{"formula": "tetragonal K2MgSnTe4", "sg": "I-42m, tetragonal", "xc": "phonons at Γ and the response to a field (r2SCAN+rVV10)", "static permittivity, as AMSET was given it": 9.6, "polar phonon's effective energy [meV]": 20}
{"formula": "orthorhombic GeIn2N4Zn", "sg": "Pmn21, orthorhombic", "case": "temperature: 900, bands: hse06, carriers: electrons, doping: 19", "xc": "phonons at Γ and the response to a field (r2SCAN)", "static permittivity, as AMSET was given it": 11.9, "polar phonon's effective energy [meV]": 73}
{"formula": "orthorhombic Cu2Se2SiTe2Zn", "sg": "Fmm2, orthorhombic", "xc": "phonons at Γ and the response to a field (r2SCAN+rVV10)", "static permittivity, as AMSET was given it": 12.1, "polar phonon's effective energy [meV]": 26}
{"formula": "chalcopyrite BeSnAs2", "sg": "I-42d", "case": "temperature: 900, bands: hse06, carriers: holes, doping: 19", "xc": "phonons at Γ and the response to a field (r2SCAN+rVV10)", "static permittivity, as AMSET was given it": 13.2, "polar phonon's effective energy [meV]": 28}
{"formula": "triclinic AgInS5Zn3", "sg": "P1, triclinic", "xc": "phonons at Γ and the response to a field (r2SCAN)", "static permittivity, as AMSET was given it": 8.9, "polar phonon's effective energy [meV]": 38}
{"formula": "tetragonal ordered Mg0.5Hg0.25Cd0.25S", "sg": "I-42m, tetragonal", "xc": "phonons at Γ and the response to a field (r2SCAN)", "static permittivity, as AMSET was given it": 9.3, "polar phonon's effective energy [meV]": 29}
{"formula": "triclinic Nb2Se9", "sg": "P-1, triclinic", "xc": "phonons at Γ and the response to a field (r2SCAN+rVV10)", "static permittivity, as AMSET was given it": 12.7, "polar phonon's effective energy [meV]": 12}
{"formula": "K5AgI4", "sg": "I4/mmm", "xc": "phonons at Γ and the response to a field (r2SCAN+rVV10)", "static permittivity, as AMSET was given it": 5.3, "polar phonon's effective energy [meV]": 16}
{"formula": "half-Heusler BiNiSc", "sg": "F-43m, cubic", "xc": "phonons at Γ and the response to a field (r2SCAN+rVV10)", "static permittivity, as AMSET was given it": 23.1, "polar phonon's effective energy [meV]": 29}
{"formula": "tetragonal ordered ZnSn0.5Ge0.5As2", "sg": "I-4, tetragonal", "xc": "phonons at Γ and the response to a field (r2SCAN)", "static permittivity, as AMSET was given it": 15.7, "polar phonon's effective energy [meV]": 30}
{"formula": "Hf2N2S", "sg": "Immm", "xc": "phonons at Γ and the response to a field (r2SCAN+rVV10)", "static permittivity, as AMSET was given it": 24.8, "polar phonon's effective energy [meV]": 68}
{"formula": "Sr4Cu2O7", "sg": "P21/c", "xc": "phonons at Γ and the response to a field (r2SCAN+U)", "static permittivity, as AMSET was given it": 14.0, "polar phonon's effective energy [meV]": 43}
{"formula": "tetragonal Ag2CaGeS4", "sg": "P-42m, tetragonal", "xc": "phonons at Γ and the response to a field (r2SCAN)", "static permittivity, as AMSET was given it": 8.5, "polar phonon's effective energy [meV]": 35}
{"formula": "rhombohedral ordered CdTe0.8S0.2", "sg": "R3m, rhombohedral", "xc": "phonons at Γ and the response to a field (r2SCAN+rVV10)", "static permittivity, as AMSET was given it": 10.7, "polar phonon's effective energy [meV]": 23}
{"formula": "tetradymite-type Bi2SeTe2", "xc": "phonons at Γ and the response to a field (r2SCAN+D4)", "static permittivity, as AMSET was given it": 60.2, "polar phonon's effective energy [meV]": 18}
{"formula": "trigonal As2CaZn2", "sg": "P-3m1, trigonal", "xc": "phonons at Γ and the response to a field (r2SCAN)", "static permittivity, as AMSET was given it": 18.9, "polar phonon's effective energy [meV]": 30}
{"formula": "rock-salt MgS", "sg": "Fm-3m", "case": "temperature: 300, bands: hse06, carriers: holes, doping: 19", "xc": "phonons at Γ and the response to a field (r2SCAN+rVV10)", "static permittivity, as AMSET was given it": 13.8, "polar phonon's effective energy [meV]": 51}
{"formula": "tetragonal Ba2CuO4Sc", "sg": "P4/mmm, tetragonal", "xc": "phonons at Γ and the response to a field (r2SCAN+U)", "static permittivity, as AMSET was given it": 18.2, "polar phonon's effective energy [meV]": 47}
{"formula": "MgCdSe2", "sg": "P-4m2", "xc": "phonons at Γ and the response to a field (r2SCAN+rVV10)", "static permittivity, as AMSET was given it": 8.0, "polar phonon's effective energy [meV]": 29}
{"formula": "LaCdAsO", "sg": "P4/nmm", "xc": "phonons at Γ and the response to a field (r2SCAN)", "static permittivity, as AMSET was given it": 27.1, "polar phonon's effective energy [meV]": 32}
{"formula": "cubic Ca3PbSe4", "sg": "Pm-3m, cubic", "xc": "phonons at Γ and the response to a field (r2SCAN+rVV10)", "static permittivity, as AMSET was given it": 21.6, "polar phonon's effective energy [meV]": 23}
{"formula": "trigonal As3Ga3In2S3", "sg": "P31m, trigonal", "case": "temperature: 900, bands: hse06, carriers: electrons, doping: 19", "xc": "phonons at Γ and the response to a field (r2SCAN)", "static permittivity, as AMSET was given it": 11.3, "polar phonon's effective energy [meV]": 35}
{"formula": "orthorhombic ordered ZnTe0.8S0.2", "sg": "Imm2, orthorhombic", "xc": "phonons at Γ and the response to a field (r2SCAN)", "static permittivity, as AMSET was given it": 10.5, "polar phonon's effective energy [meV]": 28}
{"formula": "tetragonal AuCuMgSiTe4", "sg": "I-4, tetragonal", "xc": "phonons at Γ and the response to a field (r2SCAN+rVV10)", "static permittivity, as AMSET was given it": 12.4, "polar phonon's effective energy [meV]": 17}
{"formula": "hexagonal C3CoN3Sr3", "sg": "P63/m, hexagonal", "xc": "phonons at Γ and the response to a field (r2SCAN)", "static permittivity, as AMSET was given it": 11.9, "polar phonon's effective energy [meV]": 37}
{"formula": "NaBiGeTe3", "sg": "P3m1", "xc": "phonons at Γ and the response to a field (r2SCAN+rVV10)", "static permittivity, as AMSET was given it": 79.2, "polar phonon's effective energy [meV]": 19}
{"formula": "Ca4PBr5", "sg": "C2/m", "case": "temperature: 300, bands: hse06, carriers: electrons, doping: 19", "xc": "phonons at Γ and the response to a field (r2SCAN)", "static permittivity, as AMSET was given it": 7.3, "polar phonon's effective energy [meV]": 29}
{"formula": "trigonal ordered Mg0.5Zn0.5O", "sg": "P3m1, trigonal", "xc": "phonons at Γ and the response to a field (r2SCAN)", "static permittivity, as AMSET was given it": 7.2, "polar phonon's effective energy [meV]": 77}
{"formula": "CsAl(SeO4)2", "sg": "P-3", "xc": "phonons at Γ and the response to a field (r2SCAN)", "static permittivity, as AMSET was given it": 6.1, "polar phonon's effective energy [meV]": 36}
{"formula": "AgZnGaSe3", "sg": "Cm", "xc": "phonons at Γ and the response to a field (r2SCAN)", "static permittivity, as AMSET was given it": 10.5, "polar phonon's effective energy [meV]": 28}
{"formula": "greenockite (cadmium monosulfide)", "xc": "phonons at Γ and the response to a field (r2SCAN)", "static permittivity, as AMSET was given it": 8.9, "polar phonon's effective energy [meV]": 36}
{"formula": "monoclinic ordered SnSe0.5S0.5", "sg": "P21/m, monoclinic", "case": "temperature: 600, bands: hse06, carriers: holes, doping: 19", "xc": "phonons at Γ and the response to a field (r2SCAN+rVV10)", "static permittivity, as AMSET was given it": 29.2, "polar phonon's effective energy [meV]": 26}